First-principles data

## a-InGaZnO4 (cooling rate 3 K/ps), O atom (bonded to 1 In, 1 Ga and 1 Zn; 2.92 Å from the defect) at interstitial H (charge -1; as H on metal; nearest metals In at 1.7 Å, Zn at 2.5 Å, Ga at 2.7 Å, Ga at 2.7 Å and Ga at 3.6 Å)
r²SCAN results
remark: such values missed their lab check; a learned potential made the glass; usually not the lowest form at this charge; includes a lasting rearrangement of the glass
quadrupole coupling C_Q of ¹⁷O: 5.62 MHz
field-gradient asymmetry η: 0.38

## amorphous mixed oxide of indium, gallium and zinc in the atomic proportions 1:1:4, O atom (bonded to 1 In, 1 Ga and 2 Zn; 3.20 Å from the defect) at an O vacancy (charge +2; the missing O was bonded to 1 In and 3 Zn; nearest metals Zn at 2.0 Å, Zn at 2.3 Å, In at 2.4 Å, Zn at 2.6 Å and Zn at 3.3 Å)
LAK on r2SCAN geometries results
remark: such values missed their lab check; a learned potential made the glass
quadrupole coupling C_Q of ¹⁷O: 4.13 MHz

## amorphous mixed oxide of indium, gallium and zinc in the atomic proportions 2:2:1, O atom (bonded to 1 In and 2 Ga at 1.87 to 2.16 Å), defect-free, melt-quenched sample 1
HSE06 on r2SCAN geometries results
remark: such values missed their lab check; a learned potential made the glass
quadrupole coupling C_Q of ¹⁷O: 5.91 MHz

## amorphous Ga2O3, O atom (bonded to 3 Ga; 2.38 Å from the defect) at interstitial H (charge -1; as H on metal; nearest metals Ga at 1.5 Å, Ga at 2.9 Å, Ga at 2.9 Å, Ga at 3.0 Å and Ga at 3.0 Å)
HSE06 on r2SCAN geometries results
remark: such values missed their lab check; a learned potential made the glass; usually not the lowest form at this charge; includes a lasting rearrangement of the glass
quadrupole coupling C_Q of ¹⁷O: 6.59 MHz